r2SCAN shifted to the HSE06 gap predicts that Mo2AgK3O8 (space group No. 164) has a refractive index at long wavelengths of 1.85, an electronic permittivity of 3.43, a refractive index at 589 nm of 1.89, a birefringence at long wavelengths of 0.026, a birefringence at 589 nm of 0.024 and a Abbe number of 30. r2SCAN shifted to the HSE06 gap gives PuCeLi2S4 (space group No. 10) a refractive index at long wavelengths of 2.36, an electronic permittivity of 5.58, a refractive index at 589 nm of 3.05, a birefringence at long wavelengths of 0.248, a birefringence at 589 nm of 1.056 and an onset of direct absorption at 1 per μm of 2.02 eV. r2SCAN shifted to the HSE06 gap gives BaLiRbF4 (space group No. 63) a refractive index at long wavelengths of 1.50, an electronic permittivity of 2.26, a refractive index at 589 nm of 1.51, a birefringence at long wavelengths of 0.010, a birefringence at 589 nm of 0.011 and a Abbe number of 95. r2SCAN shifted to the HSE06 gap gives LiPbGaF6 (space group P312) a refractive index at long wavelengths of 1.57, an electronic permittivity of 2.48, a refractive index at 589 nm of 1.59, a birefringence at long wavelengths of 0.013, a birefringence at 589 nm of 0.013 and a Abbe number of 50. r2SCAN+rVV10 shifted to the HSE06 gap gives Sr4PI5 (space group No. 12) a refractive index at long wavelengths of 2.04, an electronic permittivity of 4.14, a refractive index at 589 nm of 2.14, a birefringence at long wavelengths of 0.014, a birefringence at 589 nm of 0.033 and a Abbe number of 11. r2SCAN shifted to the HSE06 gap gives PaSr2Rb3O6 (space group No. 12) a refractive index at long wavelengths of 1.79, an electronic permittivity of 3.19, a refractive index at 589 nm of 1.81, a birefringence at long wavelengths of 0.036, a birefringence at 589 nm of 0.038 and a Abbe number of 41. r2SCAN+rVV10 shifted to the HSE06 gap predicts that NpTlNa2Br6 (space group No. 146) has a refractive index at long wavelengths of 1.79, an electronic permittivity of 3.19, a refractive index at 589 nm of 1.82, a birefringence at long wavelengths of 0.004, a birefringence at 589 nm of 0.008 and a Abbe number of 32. r2SCAN+rVV10 shifted to the HSE06 gap predicts that N4H14S2O8 (space group No. 2) has a refractive index at long wavelengths of 1.57, an electronic permittivity of 2.47, a refractive index at 589 nm of 1.58, a birefringence at long wavelengths of 0.030, a birefringence at 589 nm of 0.031 and a Abbe number of 86.